ordered Hf$_{0.5}$Zr$_{0.5}$O$_{2}$ (Pc, No. 7), ($\mathrm{W_{Hf}}$–$\mathrm{V_{Zr}}$) defect complex, polar orthorhombic phase, Hf and Zr in alternate (001) planes, charge 0, atom: W with 7 O at 1.77 to 2.21 Å, part of the defect
functional: DFT (r2SCAN)
Bader charge of W (ground state): 3.02 e

bare α-Al2O3(1-102), C atom (bonded to O and 2 C; one of 2 alike) of intact adsorbed acetylacetone (enol), coverage 0.82 per nm²
functional: r2SCAN on r2SCAN+rVV10 geometries
remark: at best metastable, as a reacted form is lower; less sure, as electrons probably drifted into a level that the hole pulls down
Bader charge of C (with the core hole, counting its charge): -0.53 e
adsorbate's gain of Bader electrons with the core hole (which overstates the charge transfer): 0.34

Al$_{2}$O$_{3}$ on In$_{3}$GaZn$_{2}$O$_{8}$ (both amorphous), Al atom (bonded to 4 O at 1.73 to 1.85 Å; 2.5 Å from the defect's centre; 5.1 Å into the amorphous Al2O3 from the interface) at an O vacancy with added F (charge +1; 5.1 Å into the amorphous Al2O3 from the interface) in a stack
functional: PBEsol ΔSCF on HSE06 geometries
remark: atoms' shifts narrowly missed their lab check; one small model of the interface; the frozen core made Al's shifts 12% off in test molecules
core-level Al 2p binding-energy shift (relative to the same atom without the defect): 0.65 eV
initial-state part of the Al 2p shift (relative to the same atom without the defect): 0.60 eV
final-state (screening) part of the Al 2p shift (relative to the same atom without the defect): 0.05 eV

SiH$_{2}$I$_{2}$ on dmap-precovered Ni/Si-terminated NiSi(111) (1.9 dmap/nm²), 1.54 nm² cell, dmap: 1-dimethylamino-2-propoxide
functional: r2SCAN+rVV10//rev-vdW-DF2
remark: the same calculation in rev-vdW-DF2 missed its lab check on clean surfaces; the layer has a lower arrangement that the search missed
adsorption energy (negative if bound): -1.02 eV

pristine Co(0001), adsorbed product of the step OMe* → H2C=O* + H* (earlier: OMe is adsorbed alone), θ = 1.19 nm⁻²
functional: r2SCAN on r2SCAN+rVV10 geometries
remark: the product may have lower forms
work function with the adsorbate: 4.55 eV

GaP (F-43m) at a substitutional Be doping level of 3.9×10²⁰ cm⁻³ (Ga-site dopant fraction x = 1.56%), neutral dopants in a periodic supercell, undoped r2SCAN lattice parameters, without SOC
functional: LAK on r2SCAN geometries
remark: the same calculation in HSE06 missed its lab check
optical effective mass of the holes: 0.479 m_e
unscreened plasma energy: 1.05 eV

dimerized Ge(100) (2×1) with a monolayer of H, one on each dimer atom, O atom (in HO3; bonded to H and O) of reacted O3 (turned into HO3 (with H from the slab, on Ge)), θ = 0.78 nm⁻²
functional: r2SCAN ΔSCF on r2SCAN+rVV10 geometries
remark: other products may be lower; less sure, as electrons probably drifted into a level that the hole pulls down
core-level O 1s binding energy (from the vacuum level of the adsorbate-free surface, calibrated to one measured line): 537.65 eV

4H-silicon carbide (P6$_{3}$mc, No. 186), point defect $\mathrm{Co_{i}}$, 4H stacking, charge +1, 2 unpaired electrons, free carriers not scattering phonons, defect concentration 1×10²⁰ /cm³, mean over directions
functional: PBEsol (partly with r2SCAN force constants) + T-matrix and Boltzmann transport
remark: the same calculation in r2SCAN missed its lab check on dopants that give free carriers; the defect's scattering is probably a little low; leaves out scattering by the defect's spin or reorientation
lattice thermal conductivity at 200 K: 296 W/(m K)
lattice thermal conductivity at 400 K: 132 W/(m K)
lattice thermal conductivity at 600 K: 89.9 W/(m K)

vanadium mononitride (VN) (P$\bar{6}$m2, No. 187), solute Os atoms, rich limits from the elemental reference phases or the onset of spontaneous vacancy formation, neglecting secondary compound phases
functional: RPBE on r2SCAN geometries
remark: the same calculation in r2SCAN missed its lab check; this route is in doubt
equilibrium activation energy of diffusion by N vacancies, from its most stable site (V-rich): 7.15 eV
equilibrium activation energy of diffusion by N vacancies, from its most stable site (N-rich): 12.99 eV

wurtzite GaN (P63mc), Mn on Ga's site next to a vacancy of N, charge +3, spin 2, about Cs symmetry, nucleus: Ga with 4 N at 1.94 to 1.97 Å, 3.34 Å from the atom with the most spin
functional: hybrid DFT (HSE06)
quadrupole coupling eQVzz/h of ⁶⁹Ga: -7.32 MHz
field-gradient asymmetry η: 0.80
net spin on the atom (in its Voronoi cell): 0.010 electrons
net s spin on the atom (in its PAW sphere): 0.004 electrons
net p spin on the atom (in its PAW sphere): 0.006 electrons

AlN(10$\bar{1}$0) slab with each top Al terminated by a single NH$_{2}$ and each top N by a single H, Cl atom (bonded to Si; accepting an H bond from N; one of 2 alike) of intact adsorbed SiH2Cl2, θ = 1.08 nm⁻²
functional: r2SCAN ΔSCF on r2SCAN+rVV10 geometries
remark: not checked against measurements; partly dissociated, with a bond stretched by over 18%
core-level Cl 2p3/2 binding-energy shift (relative to Cl bonded to Si in gaseous SiH2Cl2): -4.77 eV
initial-state part of the Cl 2p3/2 shift (relative to Cl bonded to Si in gaseous SiH2Cl2): -3.08 eV
final-state (screening) part of the Cl 2p3/2 shift (relative to Cl bonded to Si in gaseous SiH2Cl2): -1.69 eV

silicon dioxide (SiO$_{2}$), Si PKA, 180-atom α-quartz-type supercell at 0 K, primary knock-on atom with 4 bonded O neighbors, impulse tilted approx. 3° from [0001] and 42° from the direction toward one of them, O atom at forward distance 4.3 Å and perpendicular distance 0.9 Å
functional: r2SCAN molecular dynamics
greatest kinetic energy of any other atom (after a recoil of 11.9 eV): 1.9 eV
greatest kinetic energy of any other atom (after a recoil of 17.2 eV): 2.5 eV
greatest kinetic energy of any other atom (after a recoil of 20.6 eV): 3.1 eV
greatest kinetic energy of any other atom (after a recoil of 24.8 eV): 3.3 eV
greatest kinetic energy of any other atom (after a recoil of 29.7 eV): 3.7 eV
greatest kinetic energy of any other atom (after a recoil of 35.7 eV): 4.1 eV

zirconium (Zr) (P6$_{3}$/mmc, No. 194), point defect $\mathrm{Be_{i}}$
functional: PBEsol on r2SCAN geometries
remark: not checked against measurements
solution energy (against bulk Be): 1.40 eV

baddeleyite-type hafnium dioxide, ($\mathrm{C_{O}}$–$\mathrm{Si_{Hf}}$) defect complex, 4-coordinate O site, mean O–Hf bond length 2.20 Å, spin-only moments 1 μB (charge +1) and 0 μB (charge 0)
functional: DD-r2SCAN
remark: it has rearranged away from the named sites; one charge is never the lowest (negative U); such values missed their lab check
emission width at 0 K (electron capture at charge +1): 0.53 eV

platinum dialuminide (PtAl$_{2}$) (Fm$\bar{3}$m, No. 225), fluorite phase, (001)[110] shear deformation with the remaining strain components free to relax
functional: RPBE
true shear stress (at 1.4% shear strain): 0.63 GPa
true shear stress (at 3.5% shear strain): 1.47 GPa
true shear stress (at 7% shear strain): 2.98 GPa

amorphous indium gallium zinc oxide with an atomic ratio of In:Ga:Zn = 1:1:2, Zn atom (bonded to 4 O at 1.93 to 2.04 Å), pristine, quenched model 7
functional: HSE06 on r2SCAN geometries
remark: such values missed their lab check; a learned potential made the glass
quadrupole coupling C_Q of ⁶⁷Zn: -10.0 MHz